{"formula": "TlCaSeBr", "sg": "R3m", "xc": "r²SCAN+rVV10", "average volume per atom [Å³ per atom]": 30.8}
{"formula": "TiCl₃", "sg": "C2/c", "xc": "HSE06", "calculated monolayer energy gap [eV]": 2.70}
{"formula": "Pr₃InO(111) surface", "sg": "Pm-3m", "case": "terminated by a half layer of O, with Pr₃In beneath", "xc": "r2SCAN", "Δz of surface O (positive away from the slab center) [Å]": -0.38}
{"formula": "Ba₂YTaO₆", "sg": "Fm-3m", "case": "tungsten atom occupying a tantalum lattice site (W_Ta)", "xc": "r²SCAN with HSE06 band edges", "remark": "further charges may be stable; The perfect crystal gains by a distortion that a defect or a carrier set off in another calculation, so it is probably unstable at 0 K, and these numbers are for the undistorted form", "N_unpaired (q = +1)": 0.00, "N_unpaired (q = 0)": 1, "N_unpaired (q = -1)": 2, "N_unpaired (q = -2)": 3}
{"formula": "hexagonal InGaO₃", "case": "tin atom occupying an indium lattice site (Sn_In), in the growth limit that most favours this defect", "xc": "r²SCAN with HSE06 band edges", "E_form (EF at midgap) [eV]": -1.47}
{"formula": "wurtzite AlN", "sg": "P6₃mc", "case": "chromium atom occupying an aluminum lattice site (Cr_Al), in the growth limit that most favours this defect", "xc": "r²SCAN with HSE06 band edges", "formation energy in the +3 charge state with the Fermi level at the valence band maximum [eV]": -1.89, "formation energy in the +2 charge state with the Fermi level at the valence band maximum [eV]": -1.72, "formation energy in the +1 charge state with the Fermi level at the valence band maximum [eV]": -1.08, "formation energy in the 0 charge state with the Fermi level at the valence band maximum [eV]": 1.82, "formation energy in the -1 charge state with the Fermi level at the valence band maximum [eV]": 5.76, "formation energy in the -2 charge state with the Fermi level at the valence band maximum [eV]": 10.89}
{"formula": "Tb₃CuSiSe₇", "sg": "P6₃", "case": "aluminum atom occupying a silicon lattice site (Al_Si), in the growth limit that most favours this defect", "xc": "r²SCAN with HSE06 band edges", "formation energy in the 0 charge state with the Fermi level at the valence band maximum [eV]": 1.00, "formation energy in the -1 charge state with the Fermi level at the valence band maximum [eV]": 1.04}
{"formula": "PtS₂", "sg": "R-3m", "case": "lithium in an interstitial position (Liᵢ)", "xc": "r²SCAN+rVV10 with HSE06 band edges", "remark": "further charges may be stable", "N_unpaired (q = +1)": 0.00, "N_unpaired (q = 0)": 1}
{"formula": "Ba₃MnSn₂O₉(10-10) surface", "sg": "P-3m1", "case": "terminated by a half layer of O, with BaMnO beneath, from the bulk band edges", "xc": "r²SCAN+U", "electron affinity [eV]": 4.88}
{"formula": "InTeCl(110) surface", "sg": "P2₁/c", "case": "Cl-terminated, with TeCl beneath", "xc": "r²SCAN+rVV10", "calculated surface electronic gap [eV]": 1.67}
{"formula": "Zn₂SiO₄-III", "sg": "Pnma", "case": "zinc vacancy defect (v_Zn)", "xc": "r²SCAN with HSE06 band edges", "N_unpaired (q = -1)": 1, "N_unpaired (q = -2)": 0.00}
{"formula": "Ta₅N₆", "sg": "P6₃/mcm", "case": "pair of N_Ta and Ta_N antisite defects, charge: 0", "xc": "r2SCAN", "remark": "ends as another defect, in which an exchanged atom lies far from the site that it was given", "ΔE for site exchange of a nearby atom pair [eV]": 5.49}